Simulation summary

Zr on Si's site near the interface of orthorhombic Hf0.5Zr0.5O2(100) on amorphous SiO2 (1.1 Å into the amorphous SiO2 from interface 1, at a site bonded to 4 O) was studied in HISS (remark: one site in one model; involves a charge at which the stack's own anions bond to each other; the same calculation in HSE06 missed its lab check), where its effective correlation energy U (charge +1) equals -1.12 eV. hydrogen interstitial near the heterointerface of an amorphous La₂O₃ film on amorphous SiO₂ (3.5 Å into the amorphous SiO2 from interface 2, bonded to 1 O at charge +1, bonded to 1 Si at charge -1) was studied in TASK (remark: one site in one model; not converged with the cell's size; its depth differs with its charge; the same calculation in HSE06 missed its lab check), where its effective correlation energy U (charge 0) equals -4.04 eV. H_i near the SiO₂/4H-SiC(112̄0) interface (2.2 Å into the amorphous SiO2 from interface 1, bonded to 1 O at charge +1, bonded to 1 O at charge -1) was studied in HSE06 (remark: one site in one model; includes a wider rearrangement of the stack; the defect moves or rebonds away from this site; the H stays a proton, with its electrons on the stack's own atoms; its depth differs with its charge; this method missed its lab check), where its effective correlation energy U (charge 0) equals -1.74 eV. an Al vacancy near the interface of pseudomorphic Al₀.₂₅Ga₀.₇₅N on GaN(0001) (1.0 Å into the Al0.25Ga0.75N from interface 2, the N face, (000-1), of GaN against Al0.25Ga0.75N, at a site bonded to 4 N) was studied in r2SCAN (remark: one site in one model; the defect moves or rebonds away from this site; a broken-symmetry spin state; the same calculation in HSE06 missed its lab check), where its effective correlation energy U (charge +2) equals -0.42 eV and its effective correlation energy U (charge +1) equals 0.06 eV. O_i near the m-HfO₂(001)/a-SiO₂ interface (5.2 Å into the amorphous SiO2 from interface 2, bonded to 1 O + 2 Si at charge +1, bonded to 2 Si at charge -2) was studied in r2SCAN (remark: one site in one model; the same calculation in HSE06 missed its lab check), where its effective correlation energy U (charge 0) equals 3.00 eV. Within HISS, an O vacancy near the interface of HfO2/SiO2 on Si(110) (0.1 Å into the amorphous HfO2 from interface 2, the first interface of SiO2 with HfO2, at a site bonded to 2 Hf + 1 Si) (remark: one site in one model; a nearby site is lower; a lower state of another sort isn't counted; a lower structure may be missing; the same calculation in HSE06 missed its lab check) is found to have an effective correlation energy U (charge +1) of 0.56 eV. interstitial H near the interface of pseudomorphic Si on Si0.75Ge0.25(001) (2.7 Å into the Si0.75Ge0.25 from interface 1, bonded to 2 Si at charge +1, bonded to 1 Si at charge -1) was studied in HISS (remark: one site in one model; the same calculation in HSE06 missed its lab check), where its effective correlation energy U (charge 0) equals -0.26 eV. Within HSE06, interstitial H near the interface of GeO2 on Ge(110) (2.4 Å into the Ge from interface 2, bonded to 2 Ge at charge +1, bonded to 1 Ge at charge -1) (remark: one site in one model; this method missed its lab check) is found to have an effective correlation energy U (charge 0) of -0.64 eV.